{"formula": "amorphous SiO2 with 4.1 Si-CH3 groups/nm²", "case": "C atom (in C2H4O; bonded to 3 H and C) of reacted MeCHO (turned into C3H7O (with CH3 from the slab, on Si)), coverage 0.69 per nm²", "xc": "HSE06 ΔSCF on r2SCAN+rVV10 geometries", "remark": "its lab check passed, but had no case like this; one small patch, and a learned potential made the glass; other products may be lower", "C 1s binding energy (referenced to the vacuum level of the adsorbate-free surface, calibrated to one measured line) [eV]": 289.61}